Calculations on an unsupported (011) nanosheet comprising 8 cationic layers of antipolar Pbca-ZrO2 (indexed on a 10.1 × 5.3 × 5.1 Å cell, bare) with one-shot HSE06 on r2SCAN+rVV10 orbitals and geometries (remark: not checked against measurements; the k-mesh can miss a band edge) yield an average ionization potential of the two surfaces of 7.38 eV, an E_vac − E_CBM averaged over both faces of 2.04 eV and a calculated E_gap (counting any surface states) of 5.3 eV.
With r2SCAN+rVV10, we obtain for a free-standing (111) film of 5 cation layers cut from polar orthorhombic (Pca21) Hf0.5Zr0.5O2 (polar axis c, Hf and Zr in alternate planes, at +3% biaxial strain, bare) (remark: not checked against measurements; the k-mesh can miss a band edge) an ionization potential of the positively poled surface of 6.41 eV, an E_vac − E_VBM at the negative polar surface of 6.94 eV, a χ (P⁺ surface) of 2.67 eV, an electron affinity (negative polarization face) of 3.20 eV and a calculated E_gap (counting any surface states) of 3.8 eV.
Calculations on a free-standing α-PbO2-type (Pbcn) TiO2(110) slab with 6 cation layers (indexed on a 4.5 × 5.5 × 4.9 Å cell, bare) with one-shot HSE06 on r2SCAN+rVV10 orbitals and geometries (remark: not checked against measurements; the k-mesh can miss a band edge) yield an average ionization potential of the two surfaces of 8.19 eV.
Calculations on a substrate-free HfO2 film 4 cation layers thick, cut parallel to the (112) plane of the tetragonal P42/nmc crystal (indexed on a 3.6 × 3.6 × 5.2 Å cell, bare) with HSE06 on r2SCAN+rVV10 geometries (remark: not checked against measurements; the film left that phase as it relaxed, and what it became depends on the search; the k-mesh can miss a band edge) yield an average ionization potential of the two surfaces of 6.37 eV, an E_vac − E_CBM averaged over both faces of 1.35 eV and a calculated E_gap (counting any surface states) of 5.0 eV.
With r2SCAN+rVV10, we obtain for the 6-cation-layer free-standing (0001) slab of hexagonal wurtzite ZnO (P63mc) (2×2 cell, with 2 × (F⁻ added on the positive face and H⁺ added on the negative face) per 36 Å² cell) (remark: not checked against measurements; sensitive to the arrangement of H; the k-mesh can miss a band edge) an ionization potential of the positively poled surface of 6.84 eV, an E_vac − E_VBM at the negative polar surface of 4.75 eV, a χ (P⁺ surface) of 5.50 eV, an electron affinity (negative polarization face) of 3.41 eV and a calculated E_gap (counting any surface states) of 1.3 eV.
Calculations on a (100) slab in vacuum with 8 cation layers cleaved from bulk rock-salt MgO (space group Fm-3m) (2×2 cell, with 2 × (O replaced by 2 F) on each face per 35 Å² cell) with r2SCAN+rVV10 (remark: not checked against measurements; the k-mesh can miss a band edge) yield an average ionization potential of the two surfaces of 6.56 eV, an E_vac − E_CBM averaged over both faces of 2.40 eV and a calculated E_gap (counting any surface states) of 4.2 eV.
Calculations on a free-standing (110) film of 4 cation layers cut from rutile (P42/mnm) SnO2 (at +2% biaxial strain, bare) with r2SCAN+rVV10 (remark: not checked against measurements; the k-mesh can miss a band edge) yield an average ionization potential of the two surfaces of 7.74 eV, an E_vac − E_CBM averaged over both faces of 6.54 eV and a calculated E_gap (counting any surface states) of 1.2 eV.